a vertically stacked bilayer of PtSSe over HfS<sub>2</sub> (PtSSe ordered S-Pt-Se from below) in AbC AbC stacking (stacking written from the bottom layer up, anion sites capitalized, lattice mismatch fully accommodated by strain) was studied in LDA (remark: not checked against measurements), where its interlayer gap Δz between the interfacial atomic planes equals 2.636 Å, its electrostatic potential of the top vacuum region relative to the bottom one equals 488.8 mV, its interlayer shear mode frequency in the rigid-layer approximation equals 22.8 1/cm and its rigid-layer compressional mode frequency equals 33.6 1/cm.
Within r2SCAN+rVV10, a parallel bilayer of GaSe in AbbA BccB stacking (under a vertical pressure of 4 GPa, sites lettered from the bottom, anions in capitals) (remark: not checked against measurements) is found to have an interlayer gap Δz between the interfacial atomic planes of 2.842 Å, an electrostatic potential of the top vacuum region relative to the bottom one of -44.2 mV, an interlayer shear mode frequency in the rigid-layer approximation of 23.7 1/cm, a rigid-layer compressional mode frequency of 44.3 1/cm, a difference in mean electrostatic potential at the atomic sites (upper layer minus lower) of -45.6 mV and an electron transfer from the bottom layer to the top layer of 1.96 ×10¹² cm⁻².